Simulation summary

With r2SCAN on HSE06 geometries, we obtain for the lithium-lithium pair (Li_Zn–Li_Zn) in indium gallium zinc oxide (InGaZnO4) (P2/m, No. 10) (ordered Ga/Zn rows, net charge -1, S = 1/2 spin state, roughly Cs-symmetric) a net spin on all the Ga atoms of -0.02 electrons, a net spin on all the In atoms of 0.00 electrons, a net spin on all the Li atoms of -0.01 electrons, a net spin on all the O atoms of 1.02 electrons and a net spin on all the Zn atoms of 0.01 electrons.

Calculations on tantalum substituting for gallium in beta-gallia (S = 1/2 center of charge +1 and roughly Cs symmetry, on the Ga site coordinated by 6 O at 2.00 Å on average) with DD-PBE0 on HSE06 geometries (remark: sensitive to the k-mesh) yield a net spin on all the Ga atoms of 0.05 electrons, a net spin on all the O atoms of 0.22 electrons and a net spin on all the Ta atoms of 0.73 electrons.